Within r2SCAN shifted to the HSE06 gap+SOC, Cs₂KAlBi₂ (#72) is found to have a computed offset of the absorption onset above the band gap of 0.20 eV, an E_onset (direct absorption, α = 10/μm) of 1.62 eV, an α at 589 nm (direct transitions only) of 22 per μm and an ideal solar conversion efficiency of a 0.5 micron thick PV cell without phonon-assisted absorption of 19.6 %.